Computed values

InNF (space group C2/m) | rVV10 (remark: doubtful) | cell length c: 9.702 Å
AgInTe2 (space group I-42d), +1% biaxial strain in the (100) plane | HSE06 | cell length c: 12.96 Å | density ρ: 5.762 g/cc | avg. NN distance r<sub>NN</sub>: 2.817 Å | shortest Te–X distance (X in the first shell): 2.817 Å | longest Te–X distance (X = first-shell neighbor): 2.819 Å | out-of-plane strain normal to (100): -1.290 %; vs measured: unstrained AgInTe2 (chalcopyrite, I-42d): a = 6.419, c = 12.59 Å, density 6.12 g/cm³ (X-ray)
NiAs-type scandium monotelluride (space group P6<sub>3</sub>/mmc), -2.4% uniaxial deformation along [11-20] | r²SCAN (remark: doubtful) | cell length c: 7.011 Å; vs measured: unstrained ScTe (NiAs type, P63/mmc): a = 4.12, c = 6.748 Å (298 K)
SrPbSn2O6 (space group I-42m), +3% biaxial strain in the (100) plane | HSE06 | cell length c: 8.483 Å | density ρ: 7.561 g/cc | avg. NN distance r<sub>NN</sub>: 2.184 Å | shortest Sn–X distance (X in the first shell): 2.049 Å | longest Sn–X distance (X = first-shell neighbor): 2.122 Å | out-of-plane strain normal to (100): -2.399 %
lanthanum yttrium lutetium oxide La<sub>2</sub>Y<sub>3</sub>LuO<sub>9</sub> (space group P3m1), (10-10) in-plane biaxial strain of +0.8% | HSE06 | cell length c: 17.94 Å | density ρ: 6.645 g/cc | avg. NN distance r<sub>NN</sub>: 2.298 Å | shortest O–X distance (X in the first shell): 2.215 Å | longest O–X distance (X = first-shell neighbor): 3.189 Å | out-of-plane strain normal to (10-10): -1.023 %
BaAg2Ge2 (space group I4/mmm), +1.6% uniaxial strain along [100] | r²SCAN | cell length c: 10.64 Å | density ρ: 7.155 g/cc | avg. NN distance r<sub>NN</sub>: 2.789 Å | shortest Ge–X distance (X in the first shell): 2.505 Å | longest Ge–X distance (X = first-shell neighbor): 2.741 Å | average Poisson strain: -0.404 %; vs measured: unstrained BaAg2Ge2 (ThCr2Si2 type, I4/mmm): a = 4.58, c = 10.69 Å
lithium calcium silver phosphide Li<sub>2</sub>CaAg<sub>2</sub>P<sub>2</sub> (space group R-3m), (10-10) in-plane biaxial strain of -0.8% | r²SCAN | cell length c: 22.55 Å | density ρ: 4.560 g/cc | avg. NN distance r<sub>NN</sub>: 2.594 Å | shortest Li–X distance (X in the first shell): 2.526 Å | longest Li–X distance (X = first-shell neighbor): 3.344 Å | out-of-plane strain normal to (10-10): 0.528 %
wurtzite cadmium monosulfide, (10-10) in-plane biaxial strain of +1% | PBEsol | cell length c: 6.788 Å | density ρ: 4.793 g/cc | avg. NN distance r<sub>NN</sub>: 2.529 Å | shortest Cd–X distance (X in the first shell): 2.529 Å | longest Cd–X distance (X = first-shell neighbor): 2.540 Å | out-of-plane strain normal to (10-10): -1.131 %; vs measured: unstrained CdS (P63mc): density 4.87 g/cm³; unstrained CdS (wurtzite, P63mc): a = 4.13, c = 6.74 Å (300 K)
Ta<sub>2</sub>TiSiC<sub>4</sub> (space group P3m1), (10-10) in-plane biaxial strain of -1% | r²SCAN | cell length c: 10.66 Å | density ρ: 7.913 g/cc | avg. NN distance r<sub>NN</sub>: 1.987 Å | shortest Si–X distance (X in the first shell): 1.888 Å | longest Si–X distance (X = first-shell neighbor): 1.991 Å | out-of-plane strain normal to (10-10): 0.968 %
WPd6Ga (space group P4/mmm), -1% biaxial strain in the (100) plane | r²SCAN | cell length c: 7.764 Å | density ρ: 12.61 g/cc | avg. NN distance r<sub>NN</sub>: 2.718 Å | shortest Pd–X distance (X in the first shell): 2.704 Å | longest Pd–X distance (X = first-shell neighbor): 2.792 Å | out-of-plane strain normal to (100): 1.110 %
barium strontium oxide BaSrO<sub>2</sub> (space group P-6m2), +2% uniaxial deformation along [11-20] | PBEsol | cell length c: 6.355 Å | density ρ: 5.807 g/cc | avg. NN distance r<sub>NN</sub>: 2.593 Å | shortest O–X distance (X in the first shell): 2.570 Å | longest O–X distance (X = first-shell neighbor): 2.694 Å | average Poisson strain: -0.575 %
cesium rubidium rhenium oxide CsRb<sub>2</sub>ReO<sub>4</sub> (space group I-4), -2.4% uniaxial deformation along [110] | PBEsol | cell length c: 8.304 Å | density ρ: 5.306 g/cc | avg. NN distance r<sub>NN</sub>: 2.206 Å | shortest O–X distance (X in the first shell): 1.830 Å | longest O–X distance (X = first-shell neighbor): 1.834 Å | average Poisson strain: 1.191 %
Sr<sub>3</sub>Ga<sub>2</sub>Cu<sub>2</sub>O<sub>5</sub>Se<sub>2</sub> (space group I4/mmm), -0.5% uniaxial deformation along [100] | r²SCAN | cell length c: 27.42 Å | density ρ: 6.068 g/cc | avg. NN distance r<sub>NN</sub>: 2.236 Å | shortest Se–X distance (X in the first shell): 2.490 Å | longest Se–X distance (X = first-shell neighbor): 2.493 Å | average Poisson strain: 0.199 %
β-GaS (space group P63/mmc), -1.5% uniaxial strain along [11-20] | HSE06+D3 | cell length c: 15.85 Å | density ρ: 3.881 g/cc | avg. NN distance r<sub>NN</sub>: 2.318 Å | shortest S–X distance (X in the first shell): 2.318 Å | longest S–X distance (X = first-shell neighbor): 2.328 Å | average Poisson strain: 0.310 %; vs measured: unstrained GaS (hexagonal (lamellar), P63/mmc): density 3.86 g/cm³; unstrained GaS (hexagonal, P63/mmc): c = 15.5 Å
magnesium zinc oxide Mg<sub>2</sub>ZnO<sub>3</sub> (space group I4/mmm), (100) in-plane biaxial strain of +1% | PBEsol | cell length c: 12.80 Å | density ρ: 4.661 g/cc | avg. NN distance r<sub>NN</sub>: 2.121 Å | shortest Mg–X distance (X in the first shell): 2.119 Å | longest Mg–X distance (X = first-shell neighbor): 2.130 Å | out-of-plane strain normal to (100): -0.560 %
niobium aluminum nitride Nb<sub>2</sub>AlN (space group P6<sub>3</sub>/mmc), (10-10) in-plane biaxial strain of -1.2% | r²SCAN | cell length c: 14.27 Å | density ρ: 6.847 g/cc | avg. NN distance r<sub>NN</sub>: 2.341 Å | shortest N–X distance (X in the first shell): 2.186 Å | longest N–X distance (X = first-shell neighbor): 2.194 Å | out-of-plane strain normal to (10-10): 1.042 %
Sn<sub>7</sub>Ge<sub>7</sub>Si<sub>2</sub> (space group P3m1), (10-10) in-plane biaxial strain of -2% | r²SCAN | cell length c: 27.45 Å | density ρ: 5.407 g/cc | avg. NN distance r<sub>NN</sub>: 2.522 Å | shortest Si–X distance (X in the first shell): 2.365 Å | longest Si–X distance (X = first-shell neighbor): 2.602 Å | out-of-plane strain normal to (10-10): 1.125 %
Ti2S3 (space group R-3), +3% uniaxial strain along [11-20] | r²SCAN | cell length c: 17.16 Å | density ρ: 3.543 g/cc | avg. NN distance r<sub>NN</sub>: 2.452 Å | shortest S–X distance (X in the first shell): 2.444 Å | longest S–X distance (X = first-shell neighbor): 2.507 Å | average Poisson strain: -0.628 %; vs measured: unstrained Ti2S3 (phase not stated): density 3.673 g/cm³ (298 K)
CO2 (space group P42/mnm), at 0.5 GPa | HSE06+D3 | cell length c: 4.743 Å | density ρ: 1.704 g/cc | avg. NN distance r<sub>NN</sub>: 1.162 Å | shortest O–X distance (X in the first shell): 1.162 Å | longest O–X distance (X = first-shell neighbor): 1.162 Å | relative volume variation: -5.680 %; vs measured: CO2 (solid, Pa-3) at ambient pressure: density 1.56 g/cm³ (solid)
Al<sub>7</sub>PSb<sub>6</sub> (space group I-4m2), +1% uniaxial deformation along [100] | HSE06 | cell length c: 42.25 Å | density ρ: 4.018 g/cc | avg. NN distance r<sub>NN</sub>: 2.618 Å | shortest P–X distance (X in the first shell): 2.474 Å | longest P–X distance (X = first-shell neighbor): 2.486 Å | average Poisson strain: -0.252 %
hafnium titanate (HfTiO<sub>4</sub>) (space group I-4m2) | HSE06 (remark: doubtful: two programs disagree under PBEsol) | cell length c: 10.06 Å | mean distance d<sub>avg</sub> of the 6 nearest atoms from the Hf site: 2.053 Å
hafnium aluminum nitride Hf<sub>5</sub>Al<sub>2</sub>N<sub>3</sub> (space group R-3m), +1% uniaxial deformation along [11-20] | r²SCAN | cell length c: 50.70 Å | density ρ: 11.03 g/cc | avg. NN distance r<sub>NN</sub>: 2.376 Å | shortest Hf–X distance (X in the first shell): 2.229 Å | longest Hf–X distance (X = first-shell neighbor): 2.289 Å | average Poisson strain: -0.224 %
COS (space group R3m), +2% biaxial strain in the (10-10) plane | HSE06+D3 | cell length c: 6.002 Å | density ρ: 1.413 g/cc | avg. NN distance r<sub>NN</sub>: 1.290 Å | shortest S–X distance (X in the first shell): 1.547 Å | longest S–X distance (X = first-shell neighbor): 1.547 Å; vs measured: unstrained COS (F0_2, R3m): a = 6.21, c = 5.87 Å (below 135 K)
rhenium(VI) fluoride (ReF<sub>6</sub>) (space group R-3) | r2SCAN+D3(BJ) | cell length c: 13.48 Å | density ρ: 5.088 g/cc | avg. NN distance r<sub>NN</sub>: 1.838 Å | shortest Re–X distance (X in the first shell): 1.838 Å | longest Re–X distance (X = first-shell neighbor): 1.838 Å; vs measured: ReF6 (cubic, Im-3m): density 4.06 g/cm³